Q: What does ωB97M-V/SMD//B3LYP-D4 give for the second transition state in the aqueous cleavage of the Si-C bond of SiF3-CH2SiH3 (a cluster model of SiC or SiCO) by H3PO4 (3 further explicit waters, etchant at 1 mol/L, associative path; at this point: Si-C breaks and H transfer)?
A: The Wiberg bond order (WBO) of the silicon–carbon bond to the leaving group is 0.51, the q_IAO(central Si) is 1.90 e and the intrinsic atomic orbital (IAO) charge of the departing carbon is -1.11 e.

Task: estimate the ωB97M-V/SMD//B3LYP-D4 result for the second transition state in the aqueous oxidation of the Si-C bond of Si(OH)2F-CH3 (a cluster model of a low-k organosilicate) by peracetic acid (3 further explicit waters, etchant at 1 mol/L, multistep oxidation; at this point: C-O forms, Si-C breaks and O-O breaks) (remark: probably too high, as this functional overestimates saddles with a long O-O bond).
Answer: Wiberg bond order (WBO) of the silicon–carbon bond to the leaving group 0.51, q_IAO(central Si) 1.88 e and intrinsic atomic orbital (IAO) charge of the departing carbon -0.76 e

Task: estimate the ωB97M-V/SMD//B3LYP-D4 result for the intermediate in the aqueous cleavage of the Si-C bond of SiF3-C6H5 (a cluster model of a low-k film, as made or after a plasma) by acid hydrolysis with H3O⁺ (3 further explicit waters, etchant at 1 mol/L, associative path; at this point: adduct).
Answer: Wiberg bond order (WBO) of the silicon–carbon bond to the leaving group 0.74, q_IAO(central Si) 1.95 e, intrinsic atomic orbital (IAO) charge of the departing carbon -0.45 e and WBI(Si–O, new bond) 0.34

Task: estimate the ωB97M-V/SMD//B3LYP-D4 result for aqueous Si(OH)-CH2 at a corner of the cage Si4(CH2)6, whose other corners bear H (reactant state, dash marks the bond to be attacked).
Answer: Wiberg bond order (WBO) of the silicon–carbon bond to the leaving group 0.82, q_IAO(central Si) 1.58 e, intrinsic atomic orbital (IAO) charge of the departing carbon -1.10 e, highest occupied MO energy -9.589 eV and energy of the lowest unoccupied molecular orbital (which may be diffuse) 0.793 eV

Task: estimate the ωB97M-V/SMD//B3LYP-D4 result for the second transition state in the aqueous cleavage of the Si-C bond of SiF3-C2H5 (a cluster model of a low-k film, as made or after a plasma) by HF2⁻ (3 further explicit waters, etchant at 1 mol/L, associative path; at this point: Si-F forms and H transfer).
Answer: Wiberg bond order (WBO) of the silicon–carbon bond to the leaving group 0.72, q_IAO(central Si) 1.91 e, intrinsic atomic orbital (IAO) charge of the departing carbon -0.74 e and Wiberg bond index (WBI) for the incipient Si–F bond 0.22

Q: What does ωB97M-V/SMD//B3LYP-D4 give for the first transition state in the aqueous cleavage of the Si-C bond of SiF3-CH2Si(OH)3 (a cluster model of SiC or SiCO) by F⁻ (3 further explicit waters, etchant at 1 mol/L, associative path; at this point: Si-O forms and H transfer)?
A: The Wiberg bond order (WBO) of the silicon–carbon bond to the leaving group is 0.83, the q_IAO(central Si) is 2.01 e and the intrinsic atomic orbital (IAO) charge of the departing carbon is -1.22 e.

Task: estimate the ωB97M-V/SMD//B3LYP-D4 result for the first intermediate in the aqueous cleavage of the Si-C bond of Si(OH)3-CH3 (a cluster model of a low-k organosilicate) by acid hydrolysis with H3O⁺ (2 further explicit waters, etchant at 1 mol/L, dissociative path; at this point: with the bond broken and nothing in its place).
Answer: Wiberg bond order (WBO) of the silicon–carbon bond to the leaving group 0.04, q_IAO(central Si) 1.99 e and intrinsic atomic orbital (IAO) charge of the departing carbon -0.66 e